{"compound": "Ca3RuO5", "space_group": "P21", "method": "DFT (r2SCAN)", "heat of formation [eV per atom]": -2.53}